Crystal & Space group & experimental value & Method & Formation energy [eV/atom] \\
\hline
Mg$_3$TiCo$_4$Ge$_4$ & Pm & - & r2SCAN & -0.27 \\
As$_2$S$_3$ & C2 & As2S3 (phase not stated): formation enthalpy = -20 kcal/mol (298 K) & r2SCAN+rVV10 & -0.16 \\